DFT results

GLLB-SC run on monoclinic SrCF [C2/m], (001) plane strained biaxially by -1.5% finished: electron effective mass m* = 1.00 m₀
PBEsol+DMFT run on BiCrO3 [R3c] (remark: not the ground state) finished: largest persistent d-electron local moment in the paramagnet = 2.902 Bohr magnetons, maximum equal-time d-shell moment = 3.041 Bohr magnetons